{"compound": "CsGeI2Br", "space_group": "Cm", "method": "r2SCAN+rVV10", "me* (DOS) [m_e]": 0.30, "NC (300 K) [cm^-3]": 4.1e+18, "energy of the next conduction band above the lowest one [eV]": 0.11, "effective mass of a hole (m*h) [m_e]": 0.12, "hole density-of-states effective mass [m_e]": 0.12, "effective density of states at the valence band edge at room temperature [cm^-3]": 1.1e+18}